- Ga3AlSe4 [P63mc], neutral Se vacancy (site 2 of 4), 48-atom cell, from the pure elements: r2SCAN+D3(BJ) ΔE$_f$ 3.81 eV
- Ga$_2$InB$_2$P$_5$ [#160], (11-20)-oriented surface, t$_{film}$ = 3.6 Å: DFT (LDA) valence band maximum below the vacuum level 5.73 eV
- Ga$_4$Mn [#229], Pt$_{\mathrm{Mn}}$, 1/8 substitution: PBEsol+DMFT largest lasting magnetic moment of any d shell in the paramagnetic regime 0.882 Bohr magnetons, maximum instantaneous local moment of a d shell 2.060 Bohr magnetons
- Sn$_2$Cu$_4$AgPd [#6], V$_{\mathrm{Cu}}^{×}$ (site 3 of 4), 32 atoms/cell: DFT (r2SCAN) DOS near E$_F$ (about ±0.4 eV) 0.311 states/eV per atom
- Be$_2$LiNaP$_2$ [#164], Al$_{\mathrm{Be}}$, 1/8 substitution: HSE12 computed largest spacing between adjacent energy levels near the Fermi level 2.153 eV, computed energy of the lowest unoccupied state relative to the highest occupied state 0.000 eV
- ZnAg$_2$La [#166], (11-20)-oriented surface, t$_{film}$ = 11.4 Å: DFT (LDA) DOS near E$_F$ (about ±0.2 eV) 0.786 states/eV per atom
- FeIr2 [P-3m1], Co substituting for Fe, 1 in 9: PBEsol+DMFT largest lasting magnetic moment of any d shell in the paramagnetic regime 1.839 Bohr magnetons, maximum instantaneous local moment of a d shell 2.425 Bohr magnetons
- BiSnNi [#166], (11-20)-oriented surface, t$_{film}$ = 8.5 Å: hybrid DFT (HSE06) computed E$_g$ 0.00 eV
- Mn$_6$Ge$_2$P [#189], (10-10)-oriented surface, t$_{film}$ = 21.9 Å: DFT (LDA) (remark: doubtful: the result may owe much to the strain of another method's geometry) magnetic moment 1.84 μ_B/atom
- Zn$_4$Sb$_3$PI$_4$ [#8]: r2SCAN+D3(BJ) median optical transition energy 4.530 eV
- FeMn$_4$Ge$_3$ [#162], V$_{\mathrm{Ge}}^{×}$, 32-atom supercell, elemental reference states: MS2 (remark: doubtful: it includes the strain energy of another functional's geometry) ΔE$_f$ 2.49 eV
- Ni$_8$Nb [#139]: hybrid DFT (HSE06) computed E$_g$ 0.00 eV
- Fe2Co2Pd4As3P [Fmm2]: hybrid DFT (HSE06) computed E$_g$ 0.00 eV
- OsSi$_2$ [#64], Mn$_{\mathrm{Os}}$ (site 2 of 2), 1/8 substitution: DFT-PBEsol computed energy of the lowest unoccupied state relative to the highest occupied state 0.106 eV
- Ni$_2$CaO$_5$ [#59], (100)-oriented surface, t$_{film}$ = 8.9 Å: r2SCAN+rVV10 (remark: doubtful: it includes the strain energy of another functional's geometry) surface energy 0.96 J/m^2
- ZrSb [#63], (010)-oriented surface, t$_{film}$ = 15.6 Å: DFT (r2SCAN) mean distance to the closest neighbouring atom 2.903 Å, film thickness (nucleus to nucleus) 14.06 Å, minimum atomic pair distance r$_{min}$ 2.846 Å
- Cu$_2$Ba$_4$HgZnO$_8$ [#139]: DFT (r2SCAN) DOS near E$_F$ (about ±0.4 eV) 0.098 states/eV per atom, mixing energy relative to HgBa$_2$CuO$_4$ and ZnBa$_2$CuO$_4$ in the P4/mmm structure 1.304 meV/atom
- rutile VO2 [P42/mnm], (110) surface, 6.4 Å film: r2SCAN+D3(BJ)-ATM DOS near E$_F$ (about ±0.2 eV) 0.157 states/eV per atom, spin polarization near E$_F$ 100 %, largest atomic spin magnetic moment 0.903 Bohr magnetons
- TaAgSe$_2$S [#36]: hybrid DFT (HSE06) computed E$_g$ 0.61 eV
- Mg$_2$RaS$_3$ [#71], (010)-oriented surface, t$_{film}$ = 13.0 Å: DFT-PBEsol surface energy 0.49 J/m^2
- L10 IrV, W$_{\mathrm{V}}$, 1/16 substitution: BEEF-vdW energy of substitution 0.51 eV
- Au$_4$NpLaGe$_4$ [#65]: PBEsol+D3(BJ)-ATM formation energy per atom -0.20 eV/atom
- CaMgPt2Al2 [P-3m1]: DFT-PBEsol c$_{33}$ 74.30 GPa, c$_{44}$ 32.09 GPa, ν$_{VRH}$ 0.293, v$_L$ (polycrystal) 4.147 km s⁻¹, transverse elastic wave velocity in the polycrystal 2.244 km s⁻¹, elastic Debye temperature θ$_D$ 281.6 K
- GeSi$_2$ [#141], (101)-oriented surface, 15.2 Å thick hydrogen-passivated film: HSE12s computed E$_g$ 1.47 eV
- AlZn$_2$PdPt$_2$Ti$_3$ [#38]: r2SCAN+SOC DOS near E$_F$ (about ±0.4 eV) 0.612 states/eV per atom
- AsSe$_2$ [#12]: rVV10 hole effective mass (harmonic mean over directions) 0.176 m_0
- geikielite (TiMgO$_3$) [#148], Ba$_{\mathrm{Mg}}$, 1/14 substitution: mBEEF (remark: doubtful: it includes the strain energy of another functional's geometry) energy of substitution 2.20 eV
- Al$_2$CoLaMg [#123], V$_{\mathrm{Al}}^{×}$, 30 atoms/cell: DFT (r2SCAN) mean radial displacement of the defect's first coordination shell (positive outward) -0.004 Å, greatest distance moved by any host atom 0.186 Å
- ZnScGe [#194], As$_{\mathrm{Ge}}$, 1/12 substitution: hybrid DFT (HSE06) DOS near E$_F$ (about ±0.4 eV) 0.195 states/eV per atom
- AuScO$_3$ [#65], Li$_{\mathrm{i}}^{×}$, 30 atoms/cell: AM05 net magnetic moment of the simulation cell (spin only) 1 Bohr magnetons, largest atomic spin magnetic moment 0.409 Bohr magnetons
- In$_3$Sb$_2$ [#164], (10-10)-oriented surface, t$_{film}$ = 17.0 Å: DFT (LDA) DOS near E$_F$ (about ±0.2 eV) 0.255 states/eV per atom
- Ti$_2$Al$_2$BaO$_8$ [#147], Zn$_{\mathrm{Al}}$, 1/4 substitution: DFT (r2SCAN) net magnetic moment of the simulation cell (spin only) 1 Bohr magnetons, largest atomic spin magnetic moment 0.182 Bohr magnetons